Computed values

non-crystalline In–Ga–Zn oxide with [In]:[Ga]:[Zn] = 1:1:2, O atom (bonded to 1 In and 3 Zn at 1.94 to 2.21 Å), defect-free, quenched sample 2 / HSE06 on r2SCAN geometries (remark: such values missed their lab check; a learned potential made the glass; the sign means little, as η is near 1) / quadrupole coupling C_Q of ¹⁷O: -2.80 MHz
amorphous indium zinc oxide with an atomic In:Zn ratio of 1:2, O atom (bonded to 2 In and 1 Zn; 2.49 Å from the defect) at an O vacancy (charge +2; the missing O was bonded to 2 In and 2 Zn; nearest metals In at 2.2 Å, Zn at 2.3 Å, Zn at 2.4 Å, In at 2.6 Å and Zn at 3.4 Å) / HSE06 on r2SCAN geometries (remark: such values missed their lab check; a learned potential made the glass; includes a lasting rearrangement of the glass) / quadrupole coupling C_Q of ¹⁷O: 6.23 MHz
non-crystalline In–Ga–Zn oxide with [In]:[Ga]:[Zn] = 1:4:1, O atom (bonded to 4 Ga; 3.94 Å from the defect) at an O vacancy holding one H (charge -1; as H on metal; the missing O was bonded to 3 Ga; nearest metals Ga at 1.5 Å, Ga at 1.6 Å, Ga at 2.1 Å, Ga at 2.7 Å and Ga at 3.4 Å) / r2SCAN meta-GGA (remark: such values missed their lab check; a learned potential made the glass; metals trap two of the electrons, and in HSE06 such forms are almost never as stable as charge +1) / quadrupole coupling C_Q of ¹⁷O: 4.37 MHz / field-gradient asymmetry η: 0.59
am-InGaZnO4, O atom (bonded to 3 Ga; 3.96 Å from the defect) at an O vacancy (charge 0; the missing O was bonded to 1 In and 2 Zn; nearest metals Zn at 1.9 Å, In at 1.9 Å, Zn at 2.3 Å, Ga at 2.8 Å and Ga at 3.0 Å) / LAK on r2SCAN geometries (remark: such values missed their lab check; a learned potential made the glass) / quadrupole coupling C_Q of ¹⁷O: 4.91 MHz
amorphous In-Ga-Zn oxide (In:Ga:Zn = 2:2:1), O atom (bonded to 1 In, 1 Ga and 3 Zn; to 1 Ga and 2 Zn without the defect; 2.56 Å from the defect) at interstitial H (charge -1; as H on metal; nearest metals Zn at 1.7 Å, Ga at 1.7 Å, Ga at 3.1 Å, Ga at 3.4 Å and Zn at 3.5 Å) / LAK on r2SCAN geometries (remark: such values missed their lab check; a learned potential made the glass; usually not the lowest form at this charge) / quadrupole coupling C_Q of ¹⁷O: 1.91 MHz
amorphous In-Ga-Zn oxide (In:Ga:Zn = 10:1:1), O atom (bonded to 4 In; 3.49 Å from the defect) at interstitial H (charge +1; as a hydroxyl; nearest metals Zn at 2.4 Å, In at 2.6 Å, Ga at 2.6 Å, In at 2.7 Å and In at 2.8 Å) / r2SCAN meta-GGA (remark: such values missed their lab check; a learned potential made the glass) / quadrupole coupling C_Q of ¹⁷O: 2.42 MHz / field-gradient asymmetry η: 0.71
non-crystalline In–Ga–Zn oxide with [In]:[Ga]:[Zn] = 2:3:1, O atom (bonded to 1 In and 2 Ga; to 1 In and 3 Ga without the defect; 3.27 Å from the defect) at interstitial H (charge +1; as a hydroxyl; nearest metals Ga at 2.6 Å, Zn at 2.6 Å, Ga at 2.6 Å, Ga at 2.9 Å and Ga at 3.3 Å) / LAK on r2SCAN geometries (remark: such values missed their lab check; a learned potential made the glass) / quadrupole coupling C_Q of ¹⁷O: 4.53 MHz
amorphous indium zinc oxide with an atomic In:Zn ratio of 1:1, O atom (bonded to 4 Zn at 1.91 to 1.95 Å), defect-free, quenched sample 3 / r2SCAN with semicore states (remark: such values missed their lab check; a learned potential made the glass) / quadrupole coupling C_Q of ¹⁷O: 2.57 MHz